Calculated properties

| Compound | Space group | Functional | Remark | Result |
|---|---|---|---|---|
| As1 Rh1 Zr1 | F-43m | r2SCAN meta-GGA | signs depend on the cell's orientation | e14 0.10 C/m2 |
| MgMn4O8 | Pc | r²SCAN+U and HSE06 | signs depend on the cell's orientation | e31 0.14 C/m2; e32 -0.11 C/m2; e33 -0.01 C/m2; e35 0.03 C/m2 |
| Ag2 S2 Se2 Sn1 Sr1 | C2 | r²SCAN+rVV10 and r²SCAN | signs depend on the cell's orientation | e14 -0.15 C/m2; e16 0.13 C/m2; e21 0.07 C/m2; e22 0.19 C/m2; e23 0.21 C/m2; e25 -0.33 C/m2 |
| B3 Li1 S6 Sr1 | Cc | r2SCAN meta-GGA | signs depend on the cell's orientation | e31 -0.10 C/m2; e32 -0.02 C/m2; e33 -0.04 C/m2; e35 0.00 C/m2 |
| Ag1 Ga1 Mg2 Se4 | I-42m | r²SCAN+rVV10 and r²SCAN | signs depend on the cell's orientation | e14 -0.21 C/m2; e36 -0.16 C/m2 |
| Fe1 Ge1 Mn1 Ta1 | F-43m | r2SCAN meta-GGA | signs depend on the cell's orientation | e14 -0.18 C/m2 |
| Ca2InGaS5 | Cmc21 | r2SCAN meta-GGA | signs depend on the cell's orientation | e15 0.29 C/m2; e24 0.26 C/m2; e31 0.27 C/m2; e32 0.83 C/m2; e33 0.35 C/m2 |
| O3 Y1 Zr1 | C2 | r2SCAN meta-GGA | signs depend on the cell's orientation | e14 0.07 C/m2; e16 0.14 C/m2; e21 0.16 C/m2; e22 0.29 C/m2; e23 0.29 C/m2; e25 0.17 C/m2 |
| Na2CdSnS4 | I-4 | r²SCAN+rVV10 and r²SCAN | signs depend on the cell's orientation | e14 0.27 C/m2; e15 0.01 C/m2; e31 0.02 C/m2; e36 0.74 C/m2 |
| ordered Mg₀.₂Cd₀.₈Se | I-4 | r²SCAN+rVV10 and r²SCAN | signs depend on the cell's orientation | e14 0.18 C/m2; e15 0.13 C/m2; e31 0.14 C/m2; e36 0.18 C/m2 |
| In4 N12 P6 S1 | Cm | r2SCAN meta-GGA | signs depend on the cell's orientation | e31 -0.27 C/m2; e32 -0.48 C/m2; e33 -0.06 C/m2; e35 0.39 C/m2 |
| ordered ZnSe₀.₈₇₅S₀.₁₂₅ | F-43m | r2SCAN meta-GGA | signs depend on the cell's orientation | e14 -0.01 C/m2 |